Calculated properties

PBE+D3 gives a neutral Se-on-Bi antisite (next to 6 Se) in laitakarite (Bi4Se3) (R-3m) (28-atom cell, Se-rich) (remark: doubtful: it includes the strain energy of another functional's geometry) an E<sub>f</sub> of 0.96 eV. PET-OMat-S (machine-learned potential) gives neutral N in an interstitial position in BaSn<sub>3</sub> intermetallic (P6<sub>3</sub>/mmc) (24-atom cell, Sn-rich) an E<sub>f</sub> of 1.04 eV. DFT (PBE) predicts that a neutral Ag monovacancy (site 1 of 4) in Ag<sub>6</sub>SnSb (silver tin antimonide) (Pmm2) (32-atom cell, from the pure elements) has an E<sub>f</sub> of 0.23 eV. DFT (r2SCAN) predicts that a neutral O monovacancy (next to 1 Ga and 2 Sc) in GaScO<sub>3</sub> (gallium scandium oxide) (Cm) (30-atom cell, from the pure elements) has an E<sub>f</sub> of 5.71 eV. DFT (r2SCAN) predicts that a neutral In-on-Sc antisite (site 2 of 2) in Sc4InN5 (R-3m) (30-atom cell, from the pure elements) has an E<sub>f</sub> of 4.63 eV. DFT (LDA) predicts that a neutral Ga monovacancy (site 3 of 3) in ordered Ga<sub>0.75</sub>Al<sub>0.25</sub>As (P3m1) (32-atom cell, from the pure elements) (remark: doubtful) has an E<sub>f</sub> of 3.22 eV. PET-OMat-S+D3(BJ) (machine-learned potential) gives a neutral Se vacancy in Mo4S7Se (P3m1) (48-atom cell, from the pure elements) an E<sub>f</sub> of 2.84 eV. DFT (LDA) predicts that a neutral Zr monovacancy in ZrTi<sub>2</sub>N<sub>3</sub> (zirconium titanium nitride) (P-3m1) (24-atom cell, from the pure elements) (remark: doubtful: it includes the strain energy of another functional's geometry) has an E<sub>f</sub> of 4.00 eV. DFT (PBE) gives a neutral Ge self-interstitial in 4H-germanium (P6<sub>3</sub>/mmc) (32-atom cell, from the pure elements) (remark: doubtful) an E<sub>f</sub> of 2.51 eV. DFT (LDA) predicts that a neutral Si-on-C antisite defect (site 3 of 5) in 15R-silicon carbide (40-atom cell, Si-rich) (remark: doubtful) has an E<sub>f</sub> of 4.12 eV. RPBE gives a neutral Cd monovacancy (site 1 of 5) in ordered CdSe<sub>0.4</sub>Te<sub>0.6</sub> (Cm) (30-atom cell, from the pure elements) (remark: doubtful: it includes the strain energy of another functional's geometry) an E<sub>f</sub> of 2.58 eV. MACE-MPA-0 (machine-learned potential) gives a neutral Zr vacancy (next to 6 C) in Zr2CN (P-3m1) (36-atom cell, from the pure elements) an E<sub>f</sub> of 7.45 eV. vdW-DF-C09 predicts that a neutral Ti monovacancy in TiTaNi<sub>4</sub> intermetallic (F-43m) (24-atom cell, from the pure elements) (remark: doubtful: it includes the strain energy of another functional's geometry) has an E<sub>f</sub> of 2.85 eV. DFT (PBE) gives a neutral O monovacancy in LaAgO<sub>2</sub> (lanthanum silver oxide) (P6<sub>3</sub>/mmc) (32-atom cell, from the pure elements) an E<sub>f</sub> of 4.16 eV. vdW-DF-cx predicts that a neutral Mo-on-Te antisite defect (site 3 of 3) in ordered MoSe<sub>0.5</sub>Te<sub>1.5</sub> (P3m1) (24-atom cell, from the pure elements) (remark: doubtful: it includes the strain energy of another functional's geometry) has an E<sub>f</sub> of 4.13 eV. DFT (PBEsol) predicts that a neutral O monovacancy (site 4 of 8) in Ga<sub>2</sub>Al<sub>2</sub>GeO<sub>8</sub> (Cm) (26-atom cell, from the pure elements) has an E<sub>f</sub> of 5.27 eV. DFT (PBEsol) predicts that a neutral Ge self-interstitial in Si<sub>4</sub>GeC<sub>3</sub> (P-43m) (32-atom cell, from the pure elements) has an E<sub>f</sub> of 2.96 eV. PET-OMat-S+D3(BJ) (machine-learned potential) predicts that a neutral Al monovacancy (next to 1 As and 3 P) in ordered AlP<sub>0.5</sub>As<sub>0.5</sub> (R3m) (28-atom cell, from the pure elements) has an E<sub>f</sub> of 4.97 eV. MACE-MPA-0 (machine-learned potential) gives a neutral Al monovacancy (6-fold site) in ordered In<sub>0.5</sub>Ga<sub>0.5</sub>AlO<sub>3</sub> (Cm) (30-atom cell, from the pure elements) an E<sub>f</sub> of 11.77 eV. MACE-MPA-0 (machine-learned potential) gives a neutral O self-interstitial in InGaO<sub>3</sub> (indium gallium oxide) (R-3) (40-atom cell, from the pure elements) an E<sub>f</sub> of 2.04 eV. PET-MAD-S 1.6 (machine-learned potential) gives a neutral Al monovacancy (next to 6 Al, 2 Ru, 1 Ta and 3 Ti) in Ti<sub>2</sub>TaRuAl<sub>8</sub> intermetallic (Amm2) (36-atom cell, from the pure elements) an E<sub>f</sub> of 1.91 eV. MACE-MPA-0 (machine-learned potential) predicts that a neutral Sn self-interstitial in ordered Sn<sub>0.2</sub>Si<sub>0.8</sub>C (R3m) (30-atom cell, from the pure elements) has an E<sub>f</sub> of 8.70 eV. PET-MAD-S 1.6+D3(BJ) (machine-learned potential) predicts that a neutral S interstitial in Cd4Hg2SSe5 (Cm) (36-atom cell, from the pure elements) has an E<sub>f</sub> of 1.14 eV. SevenNet-l3i5 (machine-learned potential) gives neutral F in an interstitial position in ordered Sn<sub>0.5</sub>Ge<sub>0.5</sub>O<sub>2</sub> (Cmmm) (24-atom cell, from the pure elements) an E<sub>f</sub> of 1.31 eV.